At the HSE06 hybrid DFT level, N on the O site neighboring S on the O site in wurtzite zinc(II) oxide [P63mc] (charge +2, spin 1/2, about C1 symmetry, nucleus: Zn with 2 O at 1.85 to 1.86 Å, 1 N at 2.07 Å and 1 S at 2.38 Å, 2.07 Å from the atom with the most spin) shows a quadrupole coupling constant of ⁶⁷Zn of 55.3 MHz, an EFG asymmetry (V_xx − V_yy)/V_zz of 0.86, a Voronoi spin population of the atom of 0.050 electrons, a local s-channel spin population (PAW-sphere projection) of -0.002 electrons, a local p-channel spin population (PAW-sphere projection) of 0.015 electrons and a d-orbital spin population in the atom's PAW sphere of 0.021 electrons.